Task: estimate the r2SCAN result for a Zn atom (bonded to 4 O; to 5 O without the defect; 2.67 Å from the defect) at an O vacancy (charge 0; the missing O was bonded to 1 In, 1 Ga and 2 Zn; nearest metals In at 1.5 Å, Ga at 1.8 Å, Zn at 2.2 Å, Zn at 2.7 Å and Ga at 3.5 Å) in amorphous InGaZnO4 (cooled at 3 K/ps) (remark: such values missed their lab check; a learned potential made the glass; includes a lasting rearrangement of the glass).
Answer: zinc-67 quadrupolar coupling C_Q 32.1 MHz and electric field gradient asymmetry parameter 0.58

Task: estimate the rev-vdW-DF2 result for SiCl2N(C(CH3)(NCH3))(CH3) on CoSi2(111) with Si termination (remark: this method missed its lab check).
Answer: ΔE_f (references: CH4(g), NH3(g), SiH4(g), HCl(g), H2(g)) 0.18 eV

Task: estimate the LDA result for wurtzite GaN with 50% Sc on the cation sublattice, the Sc atoms filling neighboring basal planes in turn (fully relaxed Ga24Sc24N48 supercell) (remark: not checked against measurements).
Answer: κ_⊥ (static, perpendicular to c, fixed strain) 11.69 and ε_∥(0) for E ∥ c at fixed strain 13.04

Q: What does r2SCAN give for an In atom (bonded to 6 O; 3.11 Å from the defect) at interstitial H (charge +1; as a hydroxyl; nearest metals In at 2.6 Å, In at 2.7 Å, Zn at 2.9 Å, In at 2.9 Å and In at 3.1 Å) in amorphous In-Ga-Zn oxide (In:Ga:Zn = 3:1:1) (remark: not checked against measurements; a learned potential made the glass; without the cell's charged background, about 0.2 eV higher per unit of positive charge; with the core hole its sign may differ)?
A: The initial-state indium 1s core-electron binding energy minus its mean value in the film without defects is 0.38 eV and the In 1s binding energy shift without final-state effects, relative to the same atom in the absence of the defect is 0.08 eV.

Task: estimate the DD-PBE0 on HSE06 geometries result for Al replacing Hf in polar orthorhombic hafnium(IV) oxide (Pca21) (q = +1, S = 1, approximate C1 symmetry) (remark: a lower, rearranged state exists; the electron may be partly the host's own).
Answer: total spin population on the Al atoms -0.01 electrons, total spin population on the Hf atoms -0.04 electrons and total spin population on the O atoms 2.06 electrons

Task: estimate the r2SCAN result for Na replacing Al in AlN (aluminium nitride).
Answer: no. of unpaired e⁻ (charge -1) 1 and no. of unpaired e⁻ (charge -2) 0.0

Q: What does optB88-vdW//rev-vdW-DF2 give for Al(CH3)Cl2 adsorbed on the Ru(0001) surface (remark: the same calculation in rev-vdW-DF2 missed its lab check on binding energies; a bond is so stretched that an adsorbate may be little more than its pieces; some starts fell apart, so it may be short-lived)?
A: The harmonic-oscillator adsorption free energy at 10 Pa, 200 °C is -1.03 eV, the harmonic-oscillator adsorption free energy at 10 Pa, 300 °C is -0.78 eV and the harmonic-oscillator adsorption free energy at 10 Pa, 400 °C is -0.52 eV.

Task: estimate the r2SCAN ΔSCF on r2SCAN+rVV10 geometries result for a C atom (bonded to 2 O and C) of intact adsorbed EtCOOH on dehydrated amorphous SiO2 surface exposing strained silicon atoms and bearing 1.4 free OH groups per square nanometer (θ = 0.69 nm⁻²) (remark: its lab check passed, but had no case like this; one small patch, and a learned potential made the glass; the surface is metastable, as it has a lower form; at best metastable, as a reacted form is lower; less sure, as electrons probably drifted into a level that the hole pulls down).
Answer: C 1s XPS peak position on a binding-energy scale zeroed at the adsorbate-free surface's vacuum level and calibrated with one measured line 295.83 eV

Q: What does ωB97M-V/C-PCM//B3LYP-D4 give for the OH⁻-induced splitting of the Si–N bond of the water-solvated silicon nitride cluster Si(NHSiH3)(NH2)2-NHSiH3 (3 extra explicit H2O, [etchant] = 1 M, associative pathway) (remark: this method missed its lab check; the change with temperature is unreliable; ωB97M-V's Si-N barriers are far below those from measured etch rates)?
A: The log₁₀(k_TST/s⁻¹) per bond (80 °C, [etchant] = 1 M) is 1.2.

Task: estimate the PBE0-D3(BJ) on r2SCAN+rVV10 geometries result for the reaction Al-O + HF → Al-F + H-O of one molecule with one Al-O bond in amorphous-phase Al2SiO5 (attack at the Al of one AlO4 unit, on a typical 1.8 Å bond whose leaving O is linked to 1 Si and 2 Al at 92° and 138° to it) (remark: not checked against measurements; a learned potential made the glass; other bonds change too; the search is unsure in glasses with a metal).
Answer: reactant complex energy with respect to the isolated molecule and the empty glass 0.75 eV

Q: What does HSE06 give for Al on a lattice site in Ge (germanium) (μ_i = μ_i(pure element) for every species) (remark: an unsure finite-size correction; not checked against measurements)?
A: The formation energy for E_F in the middle of the band gap is 0.02 eV, the energetically most favorable charge state, Fermi level halfway between VBM and CBM is -1 e and the formation energy in the -1 charge state with the Fermi level at the valence band maximum is 0.40 eV.

Q: What does HSE06+rVV10 on r2SCAN+rVV10 geometries give for Au adatom on a free-standing 1T-ZrS2 monolayer containing a single top-layer S vacancy (remark: the same calculation in r2SCAN+rVV10 missed its lab check)?
A: The E_sheet + E_free atom − E_sheet+atom at the most stable site is 4.11 eV, the E_TS − E_free atom for penetration through the sheet is -1.40 eV, the relative energy of the deepest site (zero: adatom on pristine sheet) is -2.74 eV and the energy difference between the penetration transition state and an adatom on the pristine sheet, positive if the transition state is higher is -0.03 eV.

Q: What does RPBE give for the Al vacancy on the Al-terminated (100) surface of CsCl-type RhAl (ideal surface with the energetically preferred termination) (remark: the same calculation in r2SCAN missed its lab check on pure metals' adatoms; uses lower magnetic states in which it wasn't relaxed; this ideal face wouldn't be stable in equilibrium)?
A: The migration activation energy is 0.60 eV.

Q: What does HSE06 give for O replacing C adjacent to O replacing C in 4H-carborundum (P63mc) (4H polytype, charge +1, spin 1/2, on the hexagonal site of C and the hexagonal site of C, about C1 symmetry, nucleus: Si with 4 C at 1.87 to 1.88 Å, 3.01 Å from the atom with the most spin) (remark: this charge is never the stable one)?
A: The Voronoi spin population of the atom is 0.029 electrons, the atomic s spin population ρ_s (PAW sphere) is 0.004 electrons, the p-orbital spin population in the atom's PAW sphere is 0.009 electrons and the d-orbital spin population in the atom's PAW sphere is 0.005 electrons.

Task: estimate the LC-ωPBE-D3(BJ)/SMD//B3LYP-D4 result for the aqueous cleavage of the Ge-O bond of Ge(OH)3-OGeH3 (a cluster model of GeO2) by acid hydrolysis with H3O⁺ (3 further explicit waters, etchant at 1 mol/L, associative path) (remark: this method missed its lab check; probably too high, as the hydronium must stay beside the bond).
Answer: Gibbs free energy of association of the separated reactants into the reactant complex at 25 °C 36.2 kJ mol⁻¹, Gibbs free energy of the first transition state (Ge-O bond formation and H transfer) relative to the separated reactants at 25 °C 43.9 kJ mol⁻¹, relative Gibbs energy of the intermediate adduct (25 °C, separated reactants taken as zero) 40.9 kJ mol⁻¹, ΔG(TS2, Ge–O cleavage + 2 H transfers) vs. separated reactants at 25 °C 58.0 kJ mol⁻¹ and relative Gibbs energy of the post-reaction complex (25 °C, separated reactants as zero) 35.0 kJ mol⁻¹

Task: estimate the HSE06 + transition-state theory with a kT/h prefactor result for near-interface regular oxygen atom, a-Al2O3 on a-InGa3Zn2O8 (0.3 Å into the amorphous InGa3Zn2O8 from interface 1, total charge +1, reaction: O-H → H on another O, sought towards the channel's middle) (remark: one path at one site in one model; not checked against measurements).
Answer: log10 of the ZPE-corrected forward rate constant in s⁻¹ at 125 °C 10.6, log10 of the ZPE-corrected forward rate constant in s⁻¹ at 400 °C 11.8, common logarithm of the zero-point-corrected back-reaction rate in s⁻¹ at 125 °C 5.9 and common logarithm of the zero-point-corrected back-reaction rate in s⁻¹ at 400 °C 9.0

Q: What does LAK ΔSCF on r2SCAN geometries give for an O atom (bonded to 1 Ti at 1.80 Å and 2 Hf at 2.08 to 2.21 Å; bonded to the added Ti; 3.9 Å into the amorphous HfO2 from the electrode's outer plane) at Ti on Hf's site (2.6 Å into the amorphous HfO2 from the electrode's outer plane) in a stack of a-HfO2 between two TiN(001) contacts (5.2 extra O/nm²) (remark: atoms' shifts narrowly missed their lab check; one small model of the interface; the stack has a lower, rebuilt form; the oxide's binding energies are probably too high)?
A: The XPS binding energy of O 1s with respect to the Fermi level, calibrated to a single experimental line is 529.63 eV.

Q: What does PBEsol give for Zn substituting for W at a ⟨100⟩ edge dislocation in W (wolfram) (Im-3m) (b = ⟨100⟩, ξ ∥ ⟨011⟩, (011) glide plane, defect repeated periodically every 8.9 Å along the line)?
A: The d_NN(Zn) at the dislocation core is 2.52 angstrom, the q_Löwdin(Zn) at the dislocation core is 1.11 e, the separation between the most favourable binding site and the centre of the dislocation core is 1.6 angstrom and the excess Voronoi volume of the lowest-energy site, evaluated in the undecorated dislocation core is -5.7 %.

Q: What does r2SCAN-D4//ωB97X-D3(BJ) give for the gas-phase dissociative electron attachment e⁻ + ZrCl2(NMe2)2 → ZrCl(NMe2)2⁻ + Cl (remark: not checked against measurements)?
A: The minimum energy thermochemically required for the reaction at 0 K is 4.94 eV.

Q: What does HSE06 give for Hf on Ga's site in beta-Ga2O3 (C2/m) (on the 4i site with 6 O neighbours at a mean 2.00 Å)?
A: The shortest Hf–O bond length, q = +1 is 2.01 angstrom and the displacement of Hf from the lattice site in charge state +1 is 0.07 angstrom.

Q: What does HSE06 give for oxygen interstitial near the heterointerface of an amorphous HfO2 film on amorphous In3GaZn2O8 (5.9 Å from interface 1 in a-HfO2, coordinated by 2 Hf and 1 O in the +2 charge state and by 3 Hf in the -2 charge state) (remark: one site in one model; a metastable level; the glass itself may hold the carrier; includes a wider rearrangement of the stack; the defect moves or rebonds away from this site; not converged with the cell's size; this method missed its lab check; includes rebonding)?
A: The ΔQ between the relaxed geometries of charge states +2 and +1 is 16.8 amu^½ Å.

Task: estimate the rev-vdW-DF2 result for the band of the O-H stretch of OH bonded to two Al (the lower in wavenumber of 2 such; 7 modes per cell) on hydroxylated α-Al2O3(0001) surface with 15.3 bridging OH groups per nm² (slab model with a cell area of 1.4 nm²) (remark: such values missed their lab check in r2SCAN+rVV10).
Answer: harmonic vibrational frequency (intensity-weighted average) 3672 cm⁻¹

Task: estimate the PBE0-D3(BJ)/SMD//B3LYP-D4 result for the aqueous reaction between H2O2 and the [In(OH)3(NH2)]⁻ anion yielding NH3 and [In(OH)3(OOH)]⁻ (solutes in molecular (undissociated) form, 1 M in pure water, implicit solvation only) (remark: checked against only a few measurements).
Answer: Δ_rG(25 °C) -42.3 kJ mol⁻¹

Task: estimate the r2SCAN+rVV10 result for tetragonal (P42/nmc) ZrO2:Nb,N with Nb at a cation-site fraction of 6.25% and N at an anion-site fraction of 3.12% (no applied stress, one SQS realization with cell contents Zr30Nb2O62N2) (remark: not checked against measurements).
Answer: smallest pseudocubic lattice constant 5.079 angstrom, intermediate axis length of the pseudocubic unit cell 5.081 angstrom and longest pseudocubic lattice parameter 5.209 angstrom

Q: What does PBEsol on HSE06 geometries give for a Si dangling bond (backed by three Si) with Sb in place of the Si (charge 0; 0.3 Å into the Si from the interface; nearest its centre are Sb at 0.0 Å, Si at 2.5 Å and Si at 2.6 Å) in a stack of HfO2 on Si(001) (remark: atoms' shifts narrowly missed their lab check; one small model of the interface)?
A: The O 1s ΔBE due to the defect (initial state, single atom, r = 3.8 Å from the defect centre) is 0.00 eV, the initial-state contribution to the defect-induced O 1s binding-energy shift ΔE_B of an individual atom 3.9 Å from the defect center (algebraically lower of 2 distinct shifts at that distance) is -0.04 eV, the defect-induced O 1s BE shift without final-state effects (one atom 3.9 Å from the defect center, higher signed value of the 2 site types there) is 0.04 eV, the Si 2p ΔBE due to the defect (initial state, single atom, r = 3.9 Å from the defect centre) is -0.03 eV, the initial-state contribution to the defect-induced Si 2p binding-energy shift ΔE_B of an individual atom 4.0 Å from the defect center (algebraically lower of 2 distinct shifts at that distance) is 0.00 eV and the defect-induced Si 2p BE shift without final-state effects (one atom 4.0 Å from the defect center, higher signed value of the 2 site types there) is 0.06 eV.

Q: What does ωB97X-D3(BJ) give for the transition state of the gas-phase oxidative addition Ru(cymene) + H2O → RuH(cymene)(OH) (singlet path; cymene: p-cymene)?
A: The length of the breaking O–H bond is 1.24 angstrom, the Mayer bond index of the breaking O···H bond is 0.45, the length of the forming Ru–O bond is 2.10 angstrom, the Ru–O Mayer bond order (forming bond) is 0.43, the length of the forming Ru–H bond is 1.67 angstrom and the Ru–H Mayer bond order (forming bond) is 0.57.

Q: What does r2SCAN-D4/SMD//B3LYP-D4 give for H3O⁺-assisted hydrolytic B–F bond scission in aqueous [B(OH)2F–F]⁻ (3 extra explicit H2O, [etchant] = 1 M, dissociative mechanism) (remark: this method missed its lab check; the change with temperature is unreliable)?
A: The log₁₀(k_TST/s⁻¹) per bond (80 °C, [etchant] = 1 M) is 5.5 and the log₁₀(k_TST/s⁻¹) per bond (160 °C, [etchant] = 1 M) is 5.1.

Task: estimate the ωB97X-D3(BJ) result for gaseous MoCpMe2⁻ (triplet, anion of: (cyclopentadienyl)dimethylmolybdenum) (remark: a ground state's spin is unsure).
Answer: Hirshfeld spin on each CH₃ ligand 0.07

Task: estimate the PBEsol result for wurtzite ZnO with 41.7% Mg on the cation sublattice (zero stress, single Zn28Mg20O48 SQS, homogeneous polarization switching via the nonpolar h-BN-like phase) (remark: not checked against measurements).
Answer: activation barrier for ferroelectric switching 46.2 meV per formula unit and ΔE(reversed − initial), same dopant site occupancy 0.0 meV per formula unit

Task: estimate the ωB97M-V/C-PCM//B3LYP-D4 result for acid hydrolysis of the Si–C bond in the low-k organosilicate cluster model SiF3-CH3 by aqueous H3O⁺ (with 4 extra explicit water molecules and 1 M etchant, via an associative route other than the lowest route identified) (remark: this method missed its lab check; probably too high, as the hydronium must stay beside the bond).
Answer: Gibbs energy of activation at 25 °C taken as the largest increase from the reactants or any preceding minimum 187.2 kJ mol⁻¹

Q: What does r2SCAN give for an O atom (bonded to 2 In, 1 Ga and 1 Zn; 3.67 Å from the defect) at interstitial H (charge +1; as a hydroxyl; nearest metals Ga at 2.4 Å, Ga at 2.6 Å, In at 2.8 Å, Zn at 3.1 Å and In at 3.3 Å) in amorphous multicomponent oxide with In, Ga and Zn cations in a mole ratio of 1:1:2 (remark: not checked against measurements; a learned potential made the glass; without the cell's charged background, about 0.2 eV higher per unit of positive charge; with the core hole its sign may differ)?
A: The initial-state oxygen 1s core-electron binding energy minus its mean value in the film without defects is 0.46 eV and the O 1s binding energy shift without final-state effects, relative to the same atom in the absence of the defect is 0.20 eV.

Q: What does B3LYP-D4/C-PCM give for the second intermediate in the aqueous cleavage of the Si-Si bond of SiH(OSiH3)(SiH3)-SiH3 (a cluster model of silicon's native oxide) by OH⁻ (3 further explicit waters, etchant at 1 mol/L, associative path; at this point: with the bond broken and a new group on the center)?
A: The silicon–silicon separation along the bond to the leaving group is 4.051 angstrom.